Simulation summary

According to rev-vdW-DF2, HfSn2S2Te2Se2 [Cm] has an energy of formation of -0.62 eV per atom.

At the DFT (LDA) level, a Sn dopant on a Sb site (Sn_Sb) (6-fold site) in a sheet of Bi2Sb2S3Se3 (sublattice concentration 1/12) (remark: doubtful) shows an ionization potential of 4.99 eV.

According to SOGGA11, a neutral Zn vacancy (next to 8 La, 2 Pt and 4 Zn) in La6PtZn5 [C2/m] (36-atom cell, from the pure elements) (remark: doubtful: it includes the strain energy of another functional's geometry) has a defect formation energy of 0.07 eV.

At the DFT (r2SCAN) level, Cu2C2N2TeS [Pm] shows a calculated band gap of 1.81 eV.

According to OFR2, Ni3GeSi2 [P21/m] (remark: doubtful: it includes the strain energy of another functional's geometry) has an energy of formation of -0.33 eV per atom.

According to DFT (r2SCAN), Sr2CuAu3Sn4 [P1] has a mean distance from Au to its 6 nearest neighbours of 2.806 Å.

At the r2SCAN+D3(BJ) level, an isolated sheet of La2GeI2 [P-3m1] (2-layer-thick film) shows a cleavage energy of 0.21 J/m².

At the PET-OMat-S (machine-learned potential) level, an Au dopant on a Ru site (Au_Ru) in NbRu2Cu [P4/mmm] (sublattice concentration 1/16) shows a substitution energy of -0.13 eV.

According to hybrid DFT (HSE06), m-LaNbO4 has an energy of formation of -3.27 eV per atom.

At the DFT (r2SCAN) level, a neutral Ba vacancy (V_Ba) in Ba2Zr6O13 [C2/m] (simulation box of 42 atoms) shows a density of states within about 0.4 eV of the Fermi level of 0.105 states/eV per atom.

At the hybrid DFT (HSE06) level, the (010) surface plane of Cd5S3SeTe [Imm2] (4.3 Å thick) shows a surface energy of 0.26 J/m².

At the DFT (PBEsol) level, WMoRu6 [P-3m1] shows a density of states within about 0.4 eV of the Fermi level of 0.985 states/eV per atom.

At the DFT (LDA) level, a Te dopant on a S site (Te_S) in 2H-TaS2 (sublattice concentration 1/16) (remark: doubtful: the cells may differ in a second way, such as a distortion that only some of them made, so their differences needn't come from the stated change) shows a density of states within about 0.4 eV of the Fermi level of 0.628 states/eV per atom.

At the hybrid DFT (HSE06) level, neutral antisite As on the P sublattice (As_P) (next to 4 Al) in GaAl3P2As2 [P3m1] (vs. pure elements, 32 atoms/cell) (remark: doubtful: it includes the strain energy of another functional's geometry) shows a defect formation energy of 0.22 eV.

According to TM, V2Mo2S4Te3Se [Pm] has a net moment of 0.14 μB per atom.

According to DFT (PBEsol), the (11-20) surface plane of B5P2AsSb2 [R3m] (3.4 Å thick) has an electron affinity of 4.19 eV.